{"compound": "Ir6Zn3ZrAl2", "space_group": "Immm", "system": "+1.5% biaxial strain in the (100) plane, other dimensions held", "method": "HSE06", "calculated bandgap energy [eV]": 0.00}
{"compound": "VRe2", "space_group": "I4/mmm, #139", "method": "HSE06", "remark": "without LO-TO splitting", "highest Γ-point phonon frequency [cm^-1]": 320}
{"compound": "Ba2ZrTaO6", "space_group": "Fm-3m, #225", "system": "with the lattice vectors of Ba2TiTaO6", "method": "r²SCAN", "e-ph coupling constant": 0.184, "electronic mean free path at room temperature [nm]": 17.73}
{"compound": "TlCdRhBr6", "space_group": "P312, #149", "method": "HSE06", "calculated Eg^dir [eV]": 2.846}
{"compound": "ScZr3Sn2", "space_group": "P-4m2, #115", "method": "PBEsol", "bulk modulus [GPa]": 101}
{"compound": "V3B4", "space_group": "Immm, #71", "system": "uniaxial strain ∥ [100]: +1%", "method": "PET-OMat-S (machine-learned potential)", "strain energy per atom [meV atom⁻¹]": 1.516, "uniaxial stress σ (positive in tension) [GPa]": 5.679}
{"compound": "TiSnGe2O8", "space_group": "Imm2, #44", "method": "PBEsol", "remark": "without LO-TO splitting", "highest Γ-point phonon frequency [cm^-1]": 800}
{"compound": "Ga2SiS", "space_group": "I-42d, #122", "system": "uniaxial strain ∥ [100]: -1%", "method": "PBEsol", "static dielectric constant κ": 15.6}
{"compound": "Cs2SrCd2S4", "space_group": "C2/m, #12", "system": "with the lattice vectors of Cs2SrZn2S4", "method": "r²SCAN", "remark": "without LO-TO splitting", "highest Γ-point phonon frequency [cm^-1]": 314}
{"compound": "C14 Be2Mo", "space_group": "P63/mmc", "method": "HSE06", "calculated bandgap energy [eV]": 0.00}
{"compound": "LiMgTeI", "space_group": "P3m1, #156", "method": "DD-r2SCANH", "calculated bandgap energy [eV]": 4.39}
{"compound": "Lu2Mn3NiSi4", "space_group": "C222, #21", "method": "r²SCAN", "remark": "doubtful", "formation enthalpy [eV atom⁻¹]": -0.64}
{"compound": "In2AlN2P", "space_group": "P3m1", "method": "r2SCAN+SOC", "formation enthalpy [eV atom⁻¹]": -0.33}
{"compound": "TiRhSn", "space_group": "P63/mmc, #194", "method": "r2SCAN+D3(BJ)", "atomic volume [Å³ per atom]": 16.5}
{"compound": "Al2SiGeTe6", "space_group": "Cm", "method": "LDA", "direction-averaged hole mass mh (harmonic mean) [mₑ]": 0.338, "GH [GPa]": 17.12, "VRH Young's modulus [GPa]": 43.18, "largest normal-mode wavenumber at the simulation cell's Brillouin-zone center [cm^-1]": 402.4, "Poisson's ratio νH in the Hill approximation": 0.261}
{"compound": "orthorhombic Cu3Ge", "system": "(001) in-plane biaxial strain of +0.75%", "method": "PBEsol", "calculated bandgap energy [eV]": 0.00}
{"compound": "Na2HgSiSe4", "space_group": "I-42m", "method": "r²SCAN", "atomic volume [Å³ per atom]": 28.2}
{"compound": "LaNi2PN", "space_group": "Cmcm, #63", "method": "optPBE-vdW", "calculated bandgap energy [eV]": 0.00}
{"compound": "K2Mg2Si2O7", "space_group": "P-31m, #162", "system": "under 4.5 GPa pressure", "method": "HSE06", "calculated bandgap energy [eV]": 7.33}
{"compound": "SrCdSSe", "space_group": "R3m, #160", "method": "r2SCAN+D3(BJ)-ATM", "static dielectric constant κ": 17.1}
{"compound": "CoPdSi", "space_group": "F-43m", "method": "PBEsol", "remark": "without LO-TO splitting", "highest Γ-point phonon frequency [cm^-1]": 378}
{"compound": "PdS2Cl6", "space_group": "P-1, #2", "system": "under 1 GPa pressure", "method": "rVV10", "lowest optical phonon frequency at Γ (imaginary shown as negative) [cm^-1]": 59.34}
{"compound": "BaSbAsBi", "space_group": "Cm, #8", "method": "LDA", "atomic volume [Å³ per atom]": 32.0}
{"compound": "MgPb2SnS4", "space_group": "C2/m, #12", "method": "HSE06", "calculated bandgap energy [eV]": 0.75}
{"compound": "BaMgZnGa2", "space_group": "I-4m2, #119", "system": "uniaxial strain ∥ [110]: -1%", "method": "r²SCAN", "density of electronic states g(E) within roughly 0.2 eV on either side of the Fermi level [states/eV per atom]": 0.418, "strain energy per atom [meV atom⁻¹]": 0.520, "uniaxial stress σ (positive in tension) [GPa]": -0.746}
{"compound": "NaBaAgVSe4", "space_group": "I-4, #82", "method": "r²SCAN", "remark": "without LO-TO splitting", "highest Γ-point phonon frequency [cm^-1]": 321}
{"compound": "Rb2K2Ag2AsP", "space_group": "Pm", "method": "PBEsol", "remark": "doubtful", "mean clamped-ion dielectric constant": 6.826, "n∞ (orientational average)": 2.613}
{"compound": "InGaAsP", "space_group": "R3m, #160", "method": "PET-OMat-S (machine-learned potential)", "atomic volume [Å³ per atom]": 25.6}
{"compound": "TaMoPt2Al4", "space_group": "Pmmm, #47", "method": "PET-OMAD-S (machine-learned potential)", "bulk modulus [GPa]": 178}
{"compound": "SrPt3Ga2", "space_group": "P6/mmm, #191", "method": "optB86b-vdW", "formation enthalpy [eV atom⁻¹]": -0.87}
{"compound": "In2Sb2SeSTe4", "space_group": "P2/m, #10", "system": "with the lattice vectors of Bi2Sb2SeSTe4", "method": "r2SCAN+D3(BJ)", "avg. NN distance rNN [Å]": 2.925, "avg. NN distance at the In site (6 neighbors) [Å]": 2.955}
{"compound": "AgCu2PS4", "space_group": "I-42m, #121", "method": "optB88-vdW", "calculated Eg^dir [eV]": 1.348}